DFT results

rhombohedral Zn-Al compound ZnAl [R-3m], neutral zinc on the aluminum site (Zn_Al), 50-atom host supercell by optB86b-vdW (remark: doubtful: the k-mesh, or the interpolation on it, may be too coarse) => density of states within about 0.4 eV of the Fermi level 0.325 states/eV per atom
trigonal tungsten ruthenium nitride WRuN₂ [P3m1], neutral nitrogen interstitial (Nᵢ), 32-atom host supercell by DFT-r2SCAN => density of states within about 0.4 eV of the Fermi level 0.415 states/eV per atom